Q: What does RPBE//rev-vdW-DF2 give for the reaction MoOCl4* → MoCl4* + O* on Si-terminated tetragonal MoSi2(112) precovered with 16.9 Si per nm² (1.24 nm² cell) (remark: this method puts whole depositions too far uphill; the surface itself rearranges; the layer rearranges into a lower form than its reference; the layer has a lower arrangement that the search missed)?
A: The energy change of the surface reaction, each species adsorbed on its own is -1.35 eV.

Task: estimate the HSE06 on r²SCAN geometries result for an O atom (bonded to 3 Ga; 2.93 Å from the defect) at an O vacancy (charge +2; the missing O was bonded to 3 Ga; nearest metals Ga at 1.9 Å, Ga at 2.2 Å, Ga at 2.3 Å, Ga at 3.0 Å and Ga at 3.5 Å) in a-GaZnO (Ga:Zn = 5:1) (remark: such values missed their lab check; a learned potential made the glass).
Answer: nuclear quadrupole coupling constant C_Q of ¹⁷O 5.27 MHz

Q: What does r²SCAN give for an O atom (bonded to 3 Zn; 2.98 Å from the defect) at an O vacancy holding one H (charge -1; as H on metal; the missing O was bonded to 1 In, 1 Ga and 1 Zn; nearest metals Ga at 1.5 Å, Zn at 1.7 Å, In at 2.3 Å, Zn at 3.0 Å and Zn at 3.3 Å) in low-density a-InGaZnO4 (ρ = 5.24 g/cm³) (remark: not checked against measurements; a learned potential made the glass; it may ionize in a larger cell; metals trap two of the electrons, and in HSE06 such forms are almost never as stable as charge +1; without the cell's charged background, about 0.2 eV higher per unit of positive charge; with the core hole its sign may differ)?
A: The O 1s XPS binding energy shift (initial-state approximation) referenced to the mean of all O sites in the defect-free film is -0.46 eV and the initial-state O 1s core-level binding energy shift relative to the same atom in the defect-free structure is -0.04 eV.

Q: What does GGA-PBEsol give for oxygen-deficient ferroelectric o-phase Hf0.5Zr0.5O2 (Pca2_1), uncompensated, O-site vacancy fraction 3.12% ((001) layer strained biaxially by -2%, random alloy modelled by a single Hf16Zr16O62 SQS, no domain walls, long axis as 1 and polarization direction as 3, fluorite taken as the nonpolar reference) (remark: not checked against measurements)?
A: The piezoelectric modulus d33,f of a laterally clamped film along the surface normal is -3.21 pm/V.

Task: estimate the GGA-PBEsol result for Au adatom at a close-packed Rh(100) step.
Answer: E_step − E_terrace (adatom at the lower step edge) -0.298 eV

Q: What does HSE06 on r²SCAN+rVV10 geometries give for Pb-substituted perovskite CaTiO3 (2 Pb on Ca sites per 8 formula units) (single stress-free SQS cell, P42mc) (remark: not checked against measurements)?
A: The theoretical bandgap is 3.38 eV.

Task: estimate the r²SCAN result for an extra Sn atom in amorphous W64B20N16 (relaxed from the largest voids, mean over sites) (remark: a learned potential made the glass).
Answer: net atomic charge of Sn at its resting site from Bader analysis 0.17 e, atomic volume of Sn at its relaxed site from Bader analysis 18.2 Å³, local moment on the Sn atom at its resting site 0 μB and distance from Sn to its nearest neighbor at rest 2.60 angstrom

Q: What does ωB97M-V without VV10//ωB97X-D3(BJ) give for gaseous MoO2Cl2(thf) (name: dichlorodioxo(tetrahydrofuran)molybdenum)?
A: The total dipole moment is 5.46 D.

Q: What does HSE06 + one-dimensional multiphonon theory give for the Co_Ti defect in rutile (TiO2) (spin magnetic moments of 4 and 3 μB in charge states -1 and -2, respectively) (remark: the spin is unsure; depends on the cell's size; depends on where the coupling is taken; such values missed their lab check badly, and real capture can be far faster)?
A: The direct NMP electron capture cross section, 300 K, charge state -1 is 5.5e-21 cm², the direct NMP electron capture cross section, 150 K, charge state -1 is 1.9e-21 cm², the direct NMP electron capture cross section, 450 K, charge state -1 is 2.1e-20 cm², the electron capture coefficient C_n at 300 K by direct multiphonon capture, initial charge state -1 is 6.9e-14 cm³/s and the activation energy of the electron capture cross-section near 300 K, charge state -1 is 0.07 eV.

Q: What does optB88-vdW on rev-vdW-DF2 geometries give for an ordered monolayer of the carboxylic acid C9H18O2 (R-COOH → RCOO* + H*, R = octyl, H* on a surface anion) on uncovered (110) surface of SnO2 with the rutile structure (remark: this kind of calculation missed its lab check; sensitive to the slab's thickness; at one density or more, not every molecule is bonded to the surface; at one density or more, protons moved, so the layer isn't quite the equation's product)?
A: The molecular areal density of lowest energy per molecule (candidates 2.33, 3.11 and 4.66) is 2.33 molecules/nm².

Task: estimate the PBEsol on HSE06 geometries result for Y_Al–V_N in AlN (charge +2, spin 1/2, about Cs symmetry, nucleus: N with 4 Al at 1.82 to 1.91 Å, 1.82 Å from the atom with the most spin, mean of 2 alike).
Answer: ¹⁴N isotropic hyperfine coupling constant 4.65 MHz, dipolar hyperfine coupling T of ¹⁴N (A∥ = A_iso + 2T) 1.52 MHz and spin-up minus spin-down electron count in the atom's Voronoi cell 0.030 electrons

Q: What does r²SCAN+rVV10//rev-vdW-DF2 give for O2 on Ru(10-15) precovered with C6H10 (2,3-dimethylbutadiene) at 1.2 per nm² (1.69 nm² cell, dmbd: 2,3-dimethylbutadiene) (remark: the same calculation in rev-vdW-DF2 missed its lab check on clean surfaces; an adsorbed state may be short-lived; it may split as it lands)?
A: The adsorption energy, with more negative values meaning stronger binding is -2.86 eV.

Task: estimate the r²SCAN+rVV10 result for a wurtzite-type Al0.75Y0.25N(0001) capacitor with Ta-terminated TaC(111) electrodes at zero bias (8 cation layers thick, ordered alloy with minority cations in zigzag chains, rock-salt TaC strained to match the film, abrupt interfaces, single domain) (remark: this method missed its lab check; the electrode is strained by up to 6.2%; includes any change in the interface's bonding).
Answer: Δφ_Bn on switching P from pointing toward the electrode to pointing away from it -0.28 eV and effective screening length λ_eff -0.011 angstrom

Task: estimate the RPBE result for diffusion of the interstitial B in bulk L12 Al3Sc (remark: not checked against measurements).
Answer: migration barrier E_m 1.57 eV

Task: estimate the harmonic transition-state theory on RPBE//rev-vdW-DF2 result for the reaction Ir(CH2CHCHCH2)(Cp)* → Ir(CH2CHCCH2)(Cp)* + H* on Ir(211) precovered with 5.5 H per nm² (simulation cell of 1.82 nm² in the surface plane) (remark: may be too fast, as any rise to the separated fragments isn't counted).
Answer: log10 of the forward rate constant in s⁻¹ at 200 °C 6.2, log10 of the forward rate constant in s⁻¹ at 300 °C 7.4, log10 of the forward rate constant in s⁻¹ at 400 °C 8.3 and log10(s_r) at 300 °C, with s_r the reactive sticking coefficient without blocking by the layer -1.0

Q: What does HSE give for C_O–N_O in monoclinic ZrO2 (defect charge 0, S = 1/2, O positions (4 × Zr, d_avg = 2.21 Å) and (3 × Zr, d_avg = 2.09 Å), ~C1 point symmetry) (remark: this charge is never the stable one)?
A: The total net spin on carbon atoms is 0.36 electrons, the total net spin on nitrogen atoms is 0.36 electrons, the total net spin on oxygen atoms is 0.11 electrons and the total net spin on zirconium atoms is 0.17 electrons.

Task: estimate the HSE result for an O vacancy with one H 3.8 Å away (charge 0; as H on metal; the missing O was bonded to 2 In and 1 Zn; the metals nearest to the vacant site are Zn at 1.6 Å, Ga at 1.8 Å, Zn at 2.2 Å, Zn at 3.1 Å and In at 3.1 Å) in amorphous In-Ga-Zn oxide (In:Ga:Zn = 2:1:2) (remark: not checked against measurements; a learned potential made the glass).
Answer: energy relative to the average of the two neighboring charge states (positive if this form is never stable) 1.61 eV

Q: What does PBEsol at r²SCAN's lattice give for Be_Al–V_As in AlAs (charge 0, C3v symmetry, local vibrational mode: the 2nd highest of 2, in a phonon gap) (remark: its lab check passed, but had no case like this)?
A: The harmonic wavenumber for a supercell of 64 lattice sites with single-k-point sampling is 251 cm⁻¹.

Q: What does PBEsol on HSE06 geometries give for the Rh_i defect in GaN (charge 0, spin 1/2, about C1 symmetry, nucleus: Ga with 4 N at 1.89 to 2.12 Å and 1 Rh at 2.30 Å, 2.3 Å from the atom with the most spin)?
A: The C_Q(⁶⁹Ga) is 41.3 MHz and the spin-up minus spin-down electron count in the atom's Voronoi cell is 0.005 electrons.

Q: What does r²SCAN+rVV10 on rescaled r²SCAN geometries give for C migration by the interstitial mechanism in NbN (space group P-6m2) (at rest C takes a site of N and pushes that atom out) (remark: not checked against measurements)?
A: The activation energy for migration in the (001) plane neglecting zero-point energy is 2.13 eV and the ZPE-corrected (001) in-plane migration barrier (ZPE from r2SCAN) is 2.06 eV.

Task: estimate the r²SCAN result for an In atom (bonded to 5 O; 3.44 Å from the defect) at an O vacancy holding two H (charge +2; as one H on metal and a hydroxyl; the missing O was bonded to 1 Ga and 3 Zn; nearest metals Ga at 1.6 Å, Zn at 2.1 Å, Zn at 2.1 Å, Zn at 2.6 Å and In at 3.4 Å) in In-Ga-Zn oxide (amorphous, 1:3:6 metal atomic ratio) (remark: not checked against measurements; a learned potential made the glass; without the cell's charged background, about 0.2 eV higher per unit of positive charge; with the core hole its sign may differ).
Answer: In 1s XPS binding energy shift (initial-state approximation) referenced to the mean of all In sites in the defect-free film -0.11 eV and initial-state In 1s core-level binding energy shift relative to the same atom in the defect-free structure -0.06 eV

Task: estimate the r²SCAN on r²SCAN+rVV10 geometries result for a surface Si atom (bonded to 3 Si, and to Pt of the adsorbate; 0.2 Å below the adsorbate-free surface's top heavy atom) beside intact adsorbed Pt(MeCp)Me3 on Si(100)-p(2×2) (clean, buckled dimers) (at a coverage of 0.85/nm²) (remark: partly dissociated, with a bond stretched by over 18%; at best metastable, as a reacted form is lower).
Answer: Bader charge on Si in the ground state 0.74 e and Si Bader charge (core-hole state, incl. hole charge) -0.74 e

Task: estimate the r²SCAN+rVV10 result for CO2 (one molecule) on free-standing h-BN monolayer with a mono-H-terminated 13-atom pore (the three rings about one B, 9 rim atoms) (transition-state structure for through-plane transport) (remark: within the noise).
Answer: guest harmonic frequency ω (5th highest mode, fixed sheet) 81 cm⁻¹, guest harmonic frequency ω (6th highest mode, fixed sheet) 54 cm⁻¹, guest harmonic frequency ω (7th highest mode, fixed sheet) 44 cm⁻¹, harmonic wavenumber of the guest with the sheet held still (8th highest mode, negative if imaginary) -48 cm-1 and ν‡ along the reaction coordinate (sheet held fixed) 72 cm⁻¹

Q: What does r²SCAN+rVV10 give for the etch step (*N)3Si(NH2) + HF(g) + NH3(g) → (*N)2SiF(NH2) + *NH + NH3(g) (HF breaking the Si-N back bond, with NH3 as the proton's relay) on β-Si3N4(10-10) with 4.5 NH2 and 4.5 NH per nm² (1.32 nm² cell)?
A: The zero-point contribution to the pre-reaction co-adsorption energy of the two molecules is 0.15 eV and the vibrational zero-point energy of the separated products relative to that of the separated reactants is 0.11 eV.

Task: estimate the HSE06 ΔSCF on r²SCAN geometries result for a Zn atom (with a share of the trapped electrons; neighbours O at 1.98, 2.04 and 2.14 Å; nearest metal Ga at 2.43 Å; 1.54 Å from the defect) at an O vacancy holding one H (charge -1; as H on metal; the missing O was bonded to 1 Ga and 2 Zn; nearest metals Zn at 1.5 Å, Ga at 1.6 Å, Zn at 1.9 Å, Ga at 3.2 Å and Zn at 3.2 Å) in amorphous Ga-Zn oxide (Ga:Zn = 1:2) (remark: not checked against measurements; a learned potential made the glass; metals trap two of the electrons, and in HSE06 such forms are almost never as stable as charge +1; without the cell's charged background, about 0.2 eV higher per unit of positive charge).
Answer: core-electron binding energy shift ΔCEBE of Zn 2p from the Zn mean in the defect-free film -0.38 eV

Task: estimate the B3LYP-D4/C-PCM result for the intermediate in the aqueous cleavage of the Ge-O bond of GeH(GeH3)2-OH (a cluster model of germanium) by F⁻ (3 further explicit waters, etchant at 1 mol/L, associative path; at this point: adduct).
Answer: r(Ge–O_leaving) 1.924 angstrom, Ge–F distance to the incoming group 2.339 angstrom and angle between the newly bound group and the leaving group at the reaction center 174 degrees

Task: estimate the ωB97X-D3(BJ) result for gaseous CrO2(NMe2)2 (name: bis(dimethylamido)dioxochromium).
Answer: Hirshfeld charge of the chromium atom 0.71 e, Hirshfeld charge per O atom -0.33 e and Hirshfeld charge per dimethylamido ligand -0.02 e

Task: estimate the ωB97M-V/SMD//B3LYP-D4 result for the wet-etch step in which aqueous OH⁻ breaks the In-As bond of the InAs cluster model In(OH)2(H2O)-AsH2 (etchant 1 mol dm⁻³, 1 additional explicit solvent water, hydrolytic cleavage) (remark: this method missed its lab check; includes the metal's uptake of water; the metal may hold too few waters; with so few waters the separated reactants lie too high, so the etchant seems too reactive).
Answer: reactant complex (RC) electronic energy relative to infinitely separated reactants -114.6 kJ mol⁻¹, electronic energy of the first transition state relative to the separated reactants (In-As breaks) 0.2 kJ/mol, electronic energy of the intermediate relative to the separated reactants (with the bond broken and no new group other than water on the metal) -4.6 kJ/mol, electronic energy of TS2 (H transfer) relative to the separated reactants 20.1 kJ mol⁻¹ and electronic energy of the product complex relative to the isolated reactants -53.3 kJ mol⁻¹

Q: What does r²SCAN molecular dynamics give for one impact of a neutral 25 eV Ar atom on fluorinated monoclinic HfO2(-111) with 18.3 × 10¹⁴ F atoms/cm² (55° from the surface normal, b = 1.85 Å from F (1.2 Å above the top) and b = 0.91 Å from F (0.9 Å above the top), T_slab = 0 K, depth below the uppermost host atom, negative above) (remark: one trajectory, not a mean)?
A: The depth z of the projectile 36.8 fs into the simulation is -2.87 angstrom, the depth z of the projectile 42.9 fs into the simulation is -2.57 angstrom, the depth z of the projectile 57.5 fs into the simulation is -2.21 angstrom, the depth z of the projectile 66.9 fs into the simulation is -2.23 angstrom, the depth z of the projectile 80.7 fs into the simulation is -2.45 angstrom and the depth z of the projectile 130.1 fs into the simulation is -3.59 angstrom.

Q: What does GGA-PBEsol give for tetragonal (P42/nmc) ZrO2 with Sr on 6.25% of the cation sites and Ta on 12.5% of the cation sites (stress-free, one quasi-random Zr26Ta4Sr2O64 cell) (remark: not checked against measurements; the tetragonal cell is distorted, and is tetragonal only on average; the atoms moved further after the cell was relaxed, which leaves some stress)?
A: The ε_∞ (mean) is 5.43.

Q: What does HISS give for a near-interface O vacancy with added NH, for a-HfO2 on a-InGa3Zn2O8 (a-HfO2 side of interface 1, d = 0.2 Å) (remark: one site in one model; the glass itself may hold the carrier; the passivant doesn't stay bonded at the defect; includes a wider rearrangement of the stack; the same calculation in HSE06 missed its lab check)?
A: The thermodynamic transition level ε(+4/0) relative to the valence band maximum of amorphous InGa3Zn2O8 is 3.22 eV.

Task: estimate the r²SCAN result for the Co_i defect in tetragonal PbTiO3 (space group P4mm, no. 99) (remark: a lower state may be missing).
Answer: number of unpaired electrons (q = 0) 1